First-principles data

Q: What does HSE06 hybrid DFT give for F on O's site in CaSn(BO3)2 in R-3?
A: The transition level above valence band (+1/-1) is 4.39 eV and the transition level below conduction band (+1/-1) is 1.49 eV.

Q: What does r2SCAN+rVV10 with HSE06 band edges give for Li on Zn's site in Cd3ZnSe4 in P-43m?
A: The transition level above valence band (0/-1) is 0.11 eV and the transition level below conduction band (0/-1) is 1.59 eV.

Q: What does r2SCAN meta-GGA give for the complex formed by Ca at the Zr position and Ti at the Zr position in monoclinic ZrO2 in P21/c (remark: the host may rearrange around Ca_Zr–Ti_Zr(+1); a lower state of Ca_Zr–Ti_Zr(+1) may be missing; the host may rearrange around Ca_Zr–Ti_Zr(0))?
A: The transition level above valence band (+1/0) is 0.14 eV.

Task: estimate the HSE06 hybrid DFT result for Bi at the Pb position in orthorhombic ordered PbZr0.2Ti0.8O3 in Cmm2 (crystallographic site 4e, x/a = 0, y/b = 0.2, z/c = -0.01) (remark: further charges may be stable).
Answer: transition level above valence band (+1/0) 2.95 eV and transition level below conduction band (+1/0) 0.25 eV

Task: estimate the DD-RSH-CAM result for the O vacancy in tetragonal Sc2WO6 in P42/mnm (4f site at (0.29, 0.29, 0)) (remark: further charges may be stable).
Answer: transition level above valence band (+2/+1) 3.65 eV and transition level below conduction band (+2/+1) 1.22 eV

Q: What does HSE06 hybrid DFT give for a S antisite on the Al site in tetragonal AlPS4 in P-42c?
A: The transition level above valence band (+1/0) is 0.82 eV, the transition level below conduction band (+1/0) is 2.90 eV, the transition level above valence band (0/-1) is 1.20 eV and the transition level below conduction band (0/-1) is 2.52 eV.

Task: estimate the r2SCAN+rVV10 with HSE06 band edges result for S at the As position in monoclinic BaAs2 in Pc (on the 2a site, fractional coordinates 0.72, 0.15, 0.25) (remark: further charges may be stable).
Answer: transition level above valence band (+1/-1) 0.55 eV and transition level below conduction band (+1/-1) 0.27 eV

Task: estimate the r2SCAN with HSE06 band edges result for an O self-interstitial in orthorhombic Y3ScO6 in Cmc21.
Answer: transition level above valence band (+2/+1) 0.49 eV, transition level below conduction band (+2/+1) 4.90 eV, transition level above valence band (+1/0) 0.99 eV, transition level below conduction band (+1/0) 4.40 eV, transition level above valence band (0/-1) 1.88 eV and transition level below conduction band (0/-1) 3.51 eV

Q: What does r2SCAN with HSE06 band edges give for F at the S position in monoclinic ordered CuAlTe0.5S1.5 in C2 (multiplicity 4, Wyckoff letter c, fractional position 0.25, 0.28, 0.74)?
A: The transition level above valence band (+1/-1) is 1.83 eV and the transition level below conduction band (+1/-1) is 0.55 eV.

Q: What does r2SCAN with HSE06 band edges give for Mn on In's site in InAlN2 in Pmc21?
A: The transition level above valence band (+2/+1) is 0.66 eV and the transition level below conduction band (+2/+1) is 1.84 eV.

In experiments on ZnS (phase not stated), the defect level above the valence band is 1.75 eV (for Fe, single donor (0/+)) and the defect level above the valence band is 2.01 eV (for Fe, donor (0/+), substitutional on cation site).
Q: What does HSE06 hybrid DFT give for Fe at the Zn position in 6H-ZnS (2b site (1/3, 2/3, 0.83))?
A: The transition level above valence band (+1/0) is 0.61 eV, the transition level below conduction band (+1/0) is 2.78 eV, the transition level above valence band (0/-1) is 3.23 eV and the transition level below conduction band (0/-1) is 0.16 eV.

Q: What does HSE06 hybrid DFT give for a K self-interstitial in rhombohedral KLaTe2 in R-3m?
A: The transition level above valence band (+1/0) is 2.14 eV and the transition level below conduction band (+1/0) is 0.06 eV.